DFT results

clean Ta(110) surface, surface Ta atom (bonded to 10 Ta, and to 2 Si of the adsorbate; 0.1 Å below the adsorbate-free surface's top heavy atom) beside reacted Si2Cl6 (split into ClSi (on Ta), 5 × Cl (on Ta) and Si (on Ta)), θ = 0.81 nm⁻² by r²SCAN+rVV10 (remark: other products may be lower) -> shortest bond length Ta-Ta 2.72 Å, longest bond length Ta-Ta 3.46 Å, shortest bond length Ta-Si (to the adsorbate) 2.44 Å, longest bond length Ta-Si (to the adsorbate) 2.49 Å